Calculated properties

compound  case  functional  remark  result
interstitial O near the a-SiO$_{2}$/a-InGaZnO$_{4}$ interface  1.2 Å into the amorphous InGaZnO4 from interface 1, bonded to 1 In + 1 O at charge +2, bonded to 2 Ga + 1 In at charge -2  hybrid DFT (HSE06)  one site in one model; this method missed its lab check  isotropic O-17 hyperfine coupling of the atom with the most spin (charge state +1) -51.6 MHz
interstitial Cl near the a-HfO$_{2}$/a-InGaZn$_{4}$O$_{7}$ interface  3.2 Å into the amorphous InGaZn4O7 from interface 2, bonded to 3 Hf + 1 In + 1 Zn at charge +3, bonded to 2 Zn at charge -1  hybrid DFT (HSE06)  one site in one model; this method missed its lab check  isotropic O-17 hyperfine coupling of the atom with the most spin (charge state 0) -69.8 MHz
interstitial O near the a-Al$_{2}$O$_{3}$/a-SiO$_{2}$ interface  0.5 Å into the amorphous Al2O3 from interface 2, bonded to 1 O + 1 Si at charge +1, bonded to 1 Al + 1 Si at charge -2  hybrid DFT (HSE06)  one site in one model; the defect moves or rebonds away from this site; this method missed its lab check  isotropic O-17 hyperfine coupling of the atom with the most spin (charge state -1) -82.2 MHz
aluminum on the zirconium site near the interface of a-ZrO$_{2}$ on a-Al$_{2}$O$_{3}$  0.7 Å into the amorphous ZrO2 from interface 1, at a site bonded to 7 O  hybrid DFT (HSE06)  one site in one model; this method missed its lab check  isotropic O-17 hyperfine coupling of the atom with the most spin (charge state 0) -40.2 MHz
interstitial O near the a-HfO$_{2}$/a-SiO$_{2}$ interface  1.0 Å into the amorphous HfO2 from interface 2, bonded to 2 Hf + 1 O at charge +2, bonded to 2 Hf + 1 Si at charge -2  hybrid DFT (HSE06)  one site in one model; the defect moves or rebonds away from this site; this method missed its lab check  isotropic O-17 hyperfine coupling of the atom with the most spin (charge state -1) -66.6 MHz
interstitial O near the a-Al$_{2}$O$_{3}$/a-InGaZnO$_{4}$ interface  6.0 Å into the amorphous InGaZnO4 from interface 2, bonded to 2 O at charge +2, bonded to 1 Ga + 3 In + 1 Zn at charge -2  hybrid DFT (HSE06)  one site in one model; this method missed its lab check  isotropic O-17 hyperfine coupling of the atom with the most spin (charge state +1) -54.8 MHz